Q: What does r2SCAN give for ZrKF5 in #71 (-1.5% biaxial strain in the (001) plane)?
A: The static dielectric constant ε0 is 7.8.

Task: estimate the LAK result for TiZrHfSSe5 in #1 (remark: doubtful: it includes the strain energy of another functional's geometry).
Answer: E_form -1.42 eV/atom

Q: What does PBEsol give for ZrLiCsF6 in #149?
A: The volume is 18.5 Å^3/atom.

Task: estimate the optB88-vdW result for Y2La3Mg in #123 (-1.5% uniaxial strain along [110]).
Answer: volume 33.0 Å^3/atom

Q: What does PET-OMat-S (machine-learned potential) give for AlGaAsSb in #160 (+3% shear strain between [11-20] and [0001])?
A: The lowest zone-center optical phonon frequency (negative if imaginary) is 37.92 cm-1.

Q: What does HSE06 give for Ag2Hf in #191?
A: The lowest zone-center optical phonon frequency (negative if imaginary) is 51.63 cm-1.

Task: estimate the LDA result for Zn4As2IBr in #82 (+0.8% biaxial strain in the (100) plane).
Answer: strain energy Es 0.514 meV per atom and average in-plane stress (tensile positive) 0.416 GPa

Task: estimate the PBEsol result for PdCs2ClBr3 in #38 (remark: doubtful).
Answer: CBM effective mass 1.07 m0